First-principles data

Within r2SCAN, O interstitial at the asymmetric Σ27 (1 -4 1)/(-11 -4 5) grain boundary in fcc Ir (35.4° misorientation) (number 112 of 123 candidate sites, most stable first, ranked by a machine-learned force field, solute areal density 1.06 nm⁻²) (remark: not checked against measurements) is found to have a segregation energy relative to the most stable bulk Ir site (negative = bound) of 0.27 eV.
Ta migration along the Ti-terminated Ir(111)/TiN(111) coincidence interface (16:13 heterointerface supercell, azimuthal angle 13.9°, misfit strain of 0.8% and 0.8% accommodated in TiN) was studied in PBEsol (remark: the same calculation in r2SCAN missed its lab check; an idealized interface; metastable, as the host can rebuild around the defect), where its segregation energy relative to the most stable site in bulk Ir (negative = favourable) equals 0.14 eV.
Within r2SCAN, S diffusion along the coherent interface of Ir(111) with Ru(0001) (matched at 1:1 surface cells, rotated by 0°, Ru strained by 0.5% and 0.5%) (remark: this method missed its lab check; an idealized interface) is found to have a segregation energy relative to the most stable site in bulk Ir (negative = favourable) of -0.24 eV.